Calculated properties

crystal, symmetry, case, functional, remark, result
"(2×2)-O/Ru(0001) (0.25 ML, hcp hollow)", -, "S atom (bonded to C, and to 2 Ru of the surface) of intact adsorbed COS, surface coverage 0.99 nm⁻²", r2SCAN on r2SCAN+rVV10 geometries, "partly dissociated, with a bond stretched by over 18%; at best metastable, as a reacted form is lower", "Q_Bader of S (ground state) -0.12 e; net Bader charge of the core-ionized sulfur atom, core-hole charge included -0.20 e; ΔN_Bader of the adsorbate (core-hole state minus ground state, overestimates charge transfer) 0.95"
2H-WS2, P63/mmc, "Mo on W's site, 2H polytype, at the measured lattice, charge 0", DFT (r2SCAN), -, q_Bader(S) averaged over 6 atoms 2.4 Å from the defect center -0.66 e; q_Bader(W) averaged over 6 atoms 3.2 Å from the defect center 1.36 e; q_Bader(S) averaged over 3 atoms 4.0 Å from the defect center -0.68 e